Within PBEsol, Nb randomly substituted for Mo in Mo (Im3̄m, cubic) (25.0 per 100 lattice sites) is found to have a density of 10.0 g/cm³ and a volume change from the perfect crystal with as many sites (uncertain by 0.5 points or more) of 3.7 %.
Re randomly substituted for Cu in Cu (Fm3̄m, cubic) (2.9 per 100 lattice sites) was studied in PBEsol, where its density equals 9.76 g/cm³ and its volume change from the perfect crystal with as many sites (uncertain by 0.5 points or more) equals 1.3 %.
Si randomly substituted for Al in Al1 Ru1 (Pm3̄m, cubic) (25.0 per 100 lattice sites, or 50% of the Al sites) was studied in PBEsol, where its density equals 8.42 g/cm³ and its volume change from the perfect crystal with as many sites (uncertain by 0.5 points or more) equals -3.9 %.